First-principles data

According to MACE-MPA-0+D3(BJ) (machine-learned potential), Rb2MgFeH6 (space group P-3m1) has a compression modulus of 27 GPa. According to HSE06, triclinic Al$_3$Co$_8$Si$_5$ (space group #1) (remark: doubtful: it includes the strain energy of another functional's geometry) has a mixing energy relative to CoSi and CoAl in the P213 structure of -168.5 meV per atom. At the optB88-vdW level, a neutral native Mg interstitial (Mg$_{\mathrm{i}}$) in tetragonal Al$_3$MgSr (space group #119) (45-atom supercell, elemental reference states) (remark: doubtful: it includes the strain energy of another functional's geometry) shows an E$_{form}$ of 2.0 eV. According to rev-vdW-DF2, a neutral S monovacancy (VS) (site 3 of 3) in rhombohedral MoTa$_4$S$_3$Se$_7$ (space group #160) (45-atom supercell, elemental reference states) (remark: doubtful: it includes the strain energy of another functional's geometry) has an E$_{form}$ of 3.5 eV. At the HSE06 level, triclinic Cd$_3$ZnGe$_4$N$_8$ (space group #1) shows a calculated bandgap energy of 2.5 eV. At the PBEsol level, tetragonal In$_2$TaTi(1 1 0) surface (space group #123) (4.1 Å thick layer) shows an average DOS within approximately ±0.2 eV of the Fermi level of 1.210 states/eV per atom. According to PBEsol, tetragonal Al$_5$Cu$_4$Ni (space group #123) has a wavenumber of the lowest-lying optical phonon at the Brillouin zone centre (negative if imaginary) of 83.11 cm-1. At the PBEsol level, the (11-20) surface of PtCoGe (space group P3m1) (6.1 Å film) shows a calculated bandgap energy of 0.0 eV. At the rMS-RPBEl level, cubic AlCoRh$_2$ (space group #225) shows an average DOS within approximately ±0.2 eV of the Fermi level of 1.151 states/eV per atom, an average electron speed at the Fermi level of 1.908 10⁵ m/s, a near-E$_F$ spin polarization of -40.61 % and a largest on-site spin moment of 1.990 μB. According to AM05, cubic CoRuSc$_2$ (space group #225) has an average DOS within approximately ±0.2 eV of the Fermi level of 0.722 states/eV per atom and an average electron speed at the Fermi level of 4.713 10⁵ m/s. According to r²SCAN+SOC, tetragonal TaHfGe (space group #139) has an average DOS within approximately ±0.4 eV of the Fermi level of 0.422 states/eV per atom. According to r2SCAN, Ge substituting for Ga (site 1 of 2) in In4Ga2PAs5 (space group Pm) (12.5% Ge) has a lattice volume change on a per-atom basis of 0.735 %. According to HSE06, orthorhombic Ga$_6$Ti$_5$Hf (space group #71) has a calculated bandgap energy of 0.0 eV. According to DD-RSH-CAM, Ga substituting for B in Ba4B2N4O (space group Cmce) (1 in 8) has a calculated largest gap near E$_F$ of 4.515 eV and a calculated E$_{gap}$ (HOMO-LUMO) of 4.515 eV. According to HSE06, Sc incorporated on the Ta sublattice (ScTa) in rhombohedral TaLaBa$_2$O$_6$ (space group #148) (on 1 of 4 sublattice sites) has a calculated largest gap near E$_F$ of 4.414 eV, a calculated E$_{gap}$ (HOMO-LUMO) of 0.000 eV, a net spin magnetic moment per cell of 2 μB and a largest on-site spin moment of 0.331 μB. At the r2SCAN level, tetragonal Al$_4$CoRu$_3$(1 0 0) surface (space group #139) (6.2 Å thick layer) shows a mean NN distance of 2.528 Å, a film thickness measured between the outermost atomic centers of 4.210 Å and a minimum nearest-neighbour distance of 2.521 Å. At the LDA level, a nanosheet of rhombohedral HfSn$_2$SiO$_6$ (space group #146) (thickness of 3 layers) (remark: doubtful) shows an ionization potential of 4.8 eV. At the HSE06 level, a neutral Ti monovacancy (VTi) (site 2 of 4) in trigonal Ti$_2$SiMoC$_4$ (space group #156) (48-atom supercell, elemental reference states) (remark: doubtful: it includes the strain energy of another functional's geometry) shows an E$_{form}$ of 6.8 eV. At the r2SCAN level, a neutral N interstitial in VMnGaC (space group P-3m1) (32-atom cell) shows a maximum host-atom displacement of 0.190 Å. According to PBEsol, a neutral Pd vacancy in MnPdP (space group P4/nmm) (24-atom cell) has an average DOS within approximately ±0.4 eV of the Fermi level of 0.539 states/eV per atom, a near-E$_F$ spin polarization of -29.12 %, a net spin magnetic moment per cell of 14.79 μB and a largest on-site spin moment of 1.878 μB. According to sX-LDA, a (11$\bar{2}$0) slab of AlZnPS (around 13 Å in thickness, indices relative to the ordered structure's axes, outermost P exchanged for As) has a calculated minimum direct band gap of 2.365 eV. At the r2SCAN level, rock-salt scandium monoselenide(1 1 0) surface (3.8 Å thick layer) shows an average DOS within approximately ±0.2 eV of the Fermi level of 0.935 states/eV per atom. According to rSCAN, a neutral Ti-on-Hf antisite (site 2 of 4) in a sheet of Hf4TiSSe9 (30-atom cell) has an ionization potential of 5.9 eV. At the r2SCAN level, a neutral B vacancy (site 2 of 4) in GaB2P3 (space group P3m1) (48-atom cell, from the pure elements) shows an E$_{form}$ of 3.5 eV.